Calculated properties

We ran r2SCAN on the scandium-lanthanum pair (Sc<sub>Hf</sub>–La<sub>Zr</sub>) in HZO (HfZrO<sub>4</sub>) in #7 (ferroelectric orthorhombic phase with alternating (001) planes of Hf and Zr, q = 0) (remark: such values missed their lab check, which had only other elements) and found that its initial-state Zr 3d binding-energy shift from the perfect crystal (one atom 3.4 Å from the defect's centre) is 0.17 eV and its initial-state Hf 4f binding-energy shift from the perfect crystal (one atom 4.7 Å from the defect's centre) is 0.28 eV.
When the strontium-carbon pair (Sr<sub>Zr</sub>–C<sub>O</sub>) in baddeleyite (zirconium dioxide) (O site (3 × Zr, 2.05–2.16 Å), q = +2) is calculated with r2SCAN (remark: such values missed their lab check, which had only other elements), the initial-state Zr 3d binding-energy shift from the perfect crystal (one atom 3.4 Å from the defect's centre) is 0.53 eV, the initial-state Zr 3d binding-energy shift from the perfect crystal (one atom 3.9 Å from the defect's centre, the lower in value of 2 sorts there) is -0.07 eV, the initial-state Zr 3d binding-energy shift from the perfect crystal (one atom 3.9 Å from the defect's centre, the higher in value of 2 sorts there) is 0.28 eV and the initial-state Zr 3d binding-energy shift from the perfect crystal (one atom 4.0 Å from the defect's centre) is 0.45 eV.